Cd1 Hg3 Te4 (P-4m2) / LDA (remark: doubtful: it includes the strain energy of another functional's geometry) / heat of formation -0.20 eV atom⁻¹